DFT results

## the gas-phase protolysis Al(NH2)F2 + NH3 → Al(NH2)2F + HF
ωB97X-D3(BJ) results
molar reaction entropy ΔrS at T = 298 K and p = 1 bar: -2.9 J/(mol K)
vibrational zero-point term in ΔrH: -5.6 kJ mol⁻¹

## gas-phase reaction Mo(CH₃O)F₅ + CH₃OH → Mo(CH₃O)₂F₄ + HF
ωB97X-D3(BJ) results
molar reaction entropy ΔrS at T = 298 K and p = 1 bar: -39.7 J/(mol K)
vibrational zero-point term in ΔrH: -4.1 kJ mol⁻¹

## bimolecular gas-phase abstraction step NH₂ + Pt(CH₃)₂(CO)₂ → NH₃ + Pt(CH₂)(CH₃)(CO)₂
ωB97X-D3(BJ) results
molar reaction entropy ΔrS at T = 298 K and p = 1 bar: -3.0 J/(mol K)
vibrational zero-point term in ΔrH: 5.7 kJ mol⁻¹

## gas-phase addition step W((CH₃)₃CN)2(N(CH₃)₂)2 + NH₃ → W((CH₃)₃CNH)((CH₃)₃CN)(N(CH₃)₂)2(NH₂)
ωB97X-D3(BJ) results
molar reaction entropy ΔrS at T = 298 K and p = 1 bar: -187.2 J/(mol K)
vibrational zero-point term in ΔrH: 16.0 kJ mol⁻¹

## the gas-phase reaction HfCl4 + Si(OSiH3)3 → HfCl3 + SiCl(OSiH3)3, second reactant: a molecular model of an E′ centre, which is a threefold Si with an unpaired electron; surface modeled: silica
ωB97X-D3(BJ) results
molar reaction entropy ΔrS at T = 298 K and p = 1 bar: -2.9 J/(mol K)

## gas-phase ligand exchange AlH(CH3)2 + Al(N(CH3)2)3 → AlH(N(CH3)2)(CH3) + Al(N(CH3)2)2(CH3)
ωB97X-D3(BJ) results
molar reaction entropy ΔrS at T = 298 K and p = 1 bar: 10.8 J/(mol K)
vibrational zero-point term in ΔrH: 2.9 kJ mol⁻¹

## gas-phase reaction Pt(NH₂)F₅ + NH₃ → Pt(NH₂)₂F₄ + HF
ωB97X-D3(BJ) results
remark: spin-contaminated; a species has a lower, rearranged form
molar reaction entropy ΔrS at T = 298 K and p = 1 bar: -12.2 J/(mol K)
vibrational zero-point term in ΔrH: -5.5 kJ mol⁻¹